Calculated properties

According to optB86b-vdW+U, UO2Br in Cmcm, #63 has a calculated band gap E_g of 1.8 eV.
According to HSE06 hybrid DFT, Ta5W4Co in P4/mmm, #123 has a calculated band gap E_g of 0.0 eV.
According to optB88-vdW, Na2ScTiO4 in P2/m, #10 (constrained to the Na2ScCrO4 lattice) has a calculated band gap E_g of 0.0 eV.
At the HSE06 hybrid DFT level, PdSe2 in Pnnm (on the lattice of NiSe2) shows a calculated band gap E_g of 0.0 eV. In the lab, unstrained PdSe2 (Pbca) shows a band gap of 0.4 eV (thermal gap).